Calculated properties

When YScAg2Sn2 [P3m1] is calculated with r²SCAN, the Re εr at 633 nm wavelength is 4.0 and the imaginary dielectric function ε2(633 nm) is 30.
We ran r²SCAN on Mg3Al [No. 221] and found that its Re εr at 633 nm wavelength is -29 and its imaginary dielectric function ε2(633 nm) is 20.
We ran r²SCAN on YAu2Cd [No. 225] and found that its Re εr at 633 nm wavelength is -13 and its imaginary dielectric function ε2(633 nm) is 6.4.
When TaMoIr2 [I4/mmm] is calculated with r²SCAN, the Re εr at 633 nm wavelength is 11 and the imaginary dielectric function ε2(633 nm) is 28.
We ran r²SCAN+rVV10 on SrLaCu2Sb2 [No. 164] and found that its Re εr at 633 nm wavelength is 10 and its imaginary dielectric function ε2(633 nm) is 17.
When SrRhCu [No. 74] is calculated with r²SCAN, the Re εr at 633 nm wavelength is -3.0 and the imaginary dielectric function ε2(633 nm) is 19.
We ran r²SCAN on Zr3PdPtAuZn3 [P-6] and found that its Re εr at 633 nm wavelength is -1.9 and its imaginary dielectric function ε2(633 nm) is 30.
When Mg3RhPt2 [No. 164] is calculated with r²SCAN, the Re εr at 633 nm wavelength is -12 and the imaginary dielectric function ε2(633 nm) is 19.